Simulation summary

aluminum arsenate (Cmcm, #63) / BLYP / electron effective mass 0.41 mₑ
ScPt5As (P4/mmm) / PET-OMat-S (machine-learned potential) / B$_0$ 184 GPa
Ir$_4$BSi (C2/m, #12) / hybrid DFT (HSE06) / E$_{form}$ -0.32 eV/atom
V6C3N (R3) / DFT-PBEsol / E$_{form}$ -0.73 eV/atom